crystal; symmetry; system; theory; remark; result
tetragonal Ta2Se; P4/nmm; -; LDA; -; N(E) within ~0.4 eV of EF 0.561 states/eV per atom
hexagonal NbSi2; -; (0001) slab, t_film = 6.6 Å; PBE; -; N(E) within ~0.2 eV of EF 0.958 states/eV per atom
CoSi2; -; (111)-oriented film, approximately 9 Å thick, with Fe on the outermost Si sites; PBEsol; doubtful; vertical height h between the lowest and highest atoms 7.427 angstrom
rhombohedral InSbSeTe2; R3m; free-standing 2D crystal, N = 3 layers; PBE+D3(BJ); -; cleavage energy 0.5 J/m^2
monoclinic Sb2SeTe2; Pm; free-standing 2D crystal, 1 layer thick; PBE+D3(BJ); -; "mean distance to the closest neighbouring atom 2.930 angstrom; vertical height h between the lowest and highest atoms 7.341 angstrom; lattice parameter a 4.163 angstrom; b 7.203 angstrom"
ZrSnSe4; P2/m; -; PET-OMAD-S (machine-learned potential); doubtful: it includes the strain energy of another functional's geometry; formation energy -0.8 eV/atom
InNbSi2; R3m; -; PET-MAD-S 1.6 (machine-learned potential); -; volume 19 Å³ per atom
CSi3; P3m1; -; SCAN; doubtful; N(E) within ~0.4 eV of EF 0.122 states/eV per atom